First-principles data

- chromium(VI) fluoride (R-3), 6 GPa: rev-vdW-DF2 calculated band gap E<sub>g</sub> 1.68 eV
- Mg1 Sc2 Te4 (R-3m): PET-MAD-S 1.6+D3(BJ) (machine-learned potential) (remark: without LO-TO splitting) top zone-centre optical mode 267 cm-1
- Fe5Pb2Ge (I4/mmm): DFT-PBEsol mean atomic volume 14.3 Å³/atom
- Ni5In2 (Cccm), +3% biaxial strain in the (001) plane: HSE12s calculated band gap E<sub>g</sub> 0.00 eV